Q: What does vdW-DF3-opt2 give for the (110) facet of Ba2As (barium arsenide) in #225 (16.4 Å film) (remark: doubtful: it includes the strain energy of another functional's geometry)?
A: The surface energy is 0.5 J/m².

Q: What does HSE06 give for the (010) surface of Ga2O3 in Pbcn (10.0 Å film)?
A: The surface energy is 1.6 J/m².

Task: estimate the MACE-MPA-0 (machine-learned potential) result for the (100) facet of TiMn2Ga3 intermetallic in #65 (7.6 Å film).
Answer: surface energy 1.5 J/m²

Q: What does r²SCAN+SOC give for the (010) surface of MgY3Ir3Zn2 in Amm2 (12.2 Å film) (remark: doubtful: it includes the strain energy of another functional's geometry)?
A: The surface energy is 1.5 J/m².